Simulation summary

Formula; Case; Functional; Remark; NQCC C_Q for ¹⁷O [MHz]
amorphous InGaZnO4; "O atom (bonded to 2 In, 1 Ga and 1 Zn; 3.27 Å from the defect) at an O vacancy (charge +2; the missing O was bonded to 2 Ga and 1 Zn; nearest metals Ga at 2.3 Å, Zn at 2.4 Å, Ga at 2.4 Å, Ga at 3.1 Å and In at 3.5 Å)"; LAK on r2SCAN geometries; "such values missed their lab check; a learned potential made the glass"; -2.85